Computed values

r2SCAN run on tantalum trialuminide [I4/mmm, tetragonal], D022 structure, [111] tensile loading, all other stress components relaxed to zero (remark: past the first instability in r2SCAN) finished: distance between the Ta-Al neighbours that the load stretches most (at 30% tensile strain) = 3.549 Å